DFT results

Calculations on Si₆Ge₅Sn (P3m1, no. 156) (+2% axial strain along [0001] at fixed cross-section) with GFN1-xTB (tight binding) yield a D(E) averaged from about 0.4 eV below to about 0.4 eV above EF of 0.103 states/eV per atom.
With WC, we obtain for W₂NbTaS₄Se₄ (P6̄m2, no. 187) (biaxial ε∥ = -0.8%, (0001) plane) a D(E) averaged from about 0.4 eV below to about 0.4 eV above EF of 0.391 states/eV per atom.
With GGA-PBEsol, we obtain for Cu₉TiPt₂ (P4/mmm, no. 123) a D(E) averaged from about 0.4 eV below to about 0.4 eV above EF of 0.612 states/eV per atom.
With TPSS, we obtain for ZrNbTaHfO₈ (Cmm2, no. 35) (remark: doubtful) a D(E) averaged from about 0.4 eV below to about 0.4 eV above EF of 0.500 states/eV per atom.
With r²SCAN, we obtain for Au2AlPbO4 (P-6m2) a D(E) averaged from about 0.4 eV below to about 0.4 eV above EF of 0.249 states/eV per atom.
Calculations on klockmannite CuSe (P6₃/mmc, no. 194) (+3% (0001) biaxial strain, out-of-plane dimension fixed) with GGA-PBE yield a D(E) averaged from about 0.4 eV below to about 0.4 eV above EF of 0.424 states/eV per atom, an E(ε) − E(0) of 19.15 meV per atom and an average of the two in-plane principal stresses (tension taken as positive) of 4.687 GPa.
Calculations on MoGeSi (P2₁/m, no. 11) (+3% [100] uniaxial strain) with PW91 yield a D(E) averaged from about 0.4 eV below to about 0.4 eV above EF of 0.154 states/eV per atom.
With GGA-PBE, we obtain for Pt₅Pd₄Fe₂Mn (Pmm2, no. 25) (+1% [010] uniaxial strain) a D(E) averaged from about 0.4 eV below to about 0.4 eV above EF of 0.859 states/eV per atom, a spin polarization near the Fermi level of -21.94 % and a maximum atom-resolved spin moment of 3.905 μ_B.
With GGA-PBE, we obtain for o-RuZrP (-0.5% [001] uniaxial strain) a D(E) averaged from about 0.4 eV below to about 0.4 eV above EF of 0.546 states/eV per atom.
Calculations on Co₉WTa₂ (R3m, no. 160) (+1.5% [112̄0] uniaxial strain) with GGA-PBE yield a D(E) averaged from about 0.4 eV below to about 0.4 eV above EF of 0.975 states/eV per atom.
Calculations on V₂Ti₃Ge₃ (P6₃/mcm, no. 193) (+1.6% axial strain along [0001] at fixed cross-section) with r²SCAN yield a D(E) averaged from about 0.4 eV below to about 0.4 eV above EF of 0.686 states/eV per atom, an E(ε) − E(0) of 3.867 meV per atom and a uniaxial stress (tension positive) of 5.288 GPa.
Calculations on GeBiSbTe4 (C2/m) (+1% biaxial strain in the (010) plane) with r²SCAN (remark: doubtful: the average over energy may be far from the value at the Fermi level itself, and can even change the other way) yield a D(E) averaged from about 0.4 eV below to about 0.4 eV above EF of 0.411 states/eV per atom.
With WC, we obtain for Ni₂Ti₂GeSi (P2₁/m, no. 11) (biaxial ε∥ = -0.5%, (010) plane) (remark: doubtful: the average over energy may be far from the value at the Fermi level itself, and can even change the other way) a D(E) averaged from about 0.4 eV below to about 0.4 eV above EF of 0.555 states/eV per atom.
Calculations on VWHfC₃ (P3̄m1, no. 164) (10 GPa) with SCAN yield a D(E) averaged from about 0.4 eV below to about 0.4 eV above EF of 0.388 states/eV per atom.
With GGA-PBEsol, we obtain for VLiS₂ (C2/m, no. 12) a D(E) averaged from about 0.4 eV below to about 0.4 eV above EF of 0.611 states/eV per atom and a maximum atom-resolved spin moment of 1.225 μ_B.
With r²SCAN, we obtain for Nb7MoN8 (Pmm2) (+1.6% biaxial strain in the (010) plane) a D(E) averaged from about 0.4 eV below to about 0.4 eV above EF of 0.210 states/eV per atom, an E(ε) − E(0) of 11.94 meV per atom and an average of the two in-plane principal stresses (tension taken as positive) of 11.20 GPa.
With GGA-PBE, we obtain for Sn₅Si₉ (R3m, no. 160) (+1.2% [112̄0] uniaxial strain) a D(E) averaged from about 0.4 eV below to about 0.4 eV above EF of 0.070 states/eV per atom, an E(ε) − E(0) of 1.098 meV per atom and a uniaxial stress (tension positive) of 1.155 GPa.
With GGA-PBEsol, we obtain for NbTiS₄ (P2₁/c, no. 14) a D(E) averaged from about 0.4 eV below to about 0.4 eV above EF of 0.473 states/eV per atom and a total energy with respect to the R3̄m structure of -196.5 meV per atom.
With GGA-PBE, we obtain for Rh₃Se₈ (R3̄, no. 148) a D(E) averaged from about 0.4 eV below to about 0.4 eV above EF of 0.287 states/eV per atom.
With rev-vdW-DF2, we obtain for NbW2MoS8 (Pmm2) a D(E) averaged from about 0.4 eV below to about 0.4 eV above EF of 0.234 states/eV per atom.
Calculations on Sn₅Si₇ (Cm, no. 8) (cell parameters taken from Ge₅Si₇) with RPBE yield a D(E) averaged from about 0.4 eV below to about 0.4 eV above EF of 0.076 states/eV per atom.
With GGA-PBEsol, we obtain for Nb₃Ta₄C₇ (R3m, no. 160) (biaxial ε∥ = -1%, (0001) plane) a D(E) averaged from about 0.4 eV below to about 0.4 eV above EF of 0.324 states/eV per atom, an E(ε) − E(0) of 4.551 meV per atom and an average of the two in-plane principal stresses (tension taken as positive) of -6.638 GPa.
Calculations on Al₇Au₃Gd (R3̄c, no. 167) with r²SCAN yield a D(E) averaged from about 0.4 eV below to about 0.4 eV above EF of 0.179 states/eV per atom, a spin polarization near the Fermi level of -6.74 % and a maximum atom-resolved spin moment of 7.115 μ_B.
With SCAN, we obtain for HfNbIr2O8 (C2/m) (+1% uniaxial strain along [001]) a D(E) averaged from about 0.4 eV below to about 0.4 eV above EF of 0.272 states/eV per atom.
Calculations on 312 MAX phase Ti₃C₂Ge with LAK yield a D(E) averaged from about 0.4 eV below to about 0.4 eV above EF of 0.301 states/eV per atom.
With GGA-PBEsol, we obtain for Sn₆SiC₅ (Cm, no. 8) a D(E) averaged from about 0.4 eV below to about 0.4 eV above EF of 0.259 states/eV per atom.
Calculations on TaHfN₂ (Amm2, no. 38) with GGA-PBEsol yield a D(E) averaged from about 0.4 eV below to about 0.4 eV above EF of 0.317 states/eV per atom.
Calculations on Ti₅HfN₆ (P2/m, no. 10) (-3.6% (001) biaxial strain, out-of-plane dimension fixed) with LDA yield a D(E) averaged from about 0.4 eV below to about 0.4 eV above EF of 0.352 states/eV per atom.
Calculations on PtFeMn (Fmm2, no. 42) with GGA-PBE yield a D(E) averaged from about 0.4 eV below to about 0.4 eV above EF of 1.159 states/eV per atom and a maximum atom-resolved spin moment of 2.587 μ_B.
With optB88-vdW, we obtain for Pd₂Se₃S (P2₁, no. 4) (biaxial ε∥ = -1.5%, (001) plane) (remark: doubtful) a D(E) averaged from about 0.4 eV below to about 0.4 eV above EF of 0.182 states/eV per atom.
With rev-vdW-DF2, we obtain for HfSi₅C₅Sn (P3m1, no. 156) (remark: doubtful) a D(E) averaged from about 0.4 eV below to about 0.4 eV above EF of 0.171 states/eV per atom.
Calculations on Al₂GaN₂As (Cm, no. 8) with PBE+D3(BJ) yield a D(E) averaged from about 0.4 eV below to about 0.4 eV above EF of 0.089 states/eV per atom.